formula & system & functional & remark & core-level C 1s binding-energy shift (relative to C bonded to N and 2 C in gaseous benzotriazole, 1.36, 1.39 and 1.41 Å from its heavy neighbours) [eV] \\
\hline
pristine α-Al2O3(0001) & C atom (bonded to N and 2 C; C-N 1.35 Å, C-C 1.40 to 1.41 Å) of intact adsorbed benzotriazole, coverage 0.73 per nm² & PBEsol ΔSCF on r2SCAN+rVV10 geometries & not checked against measurements & -0.52 \\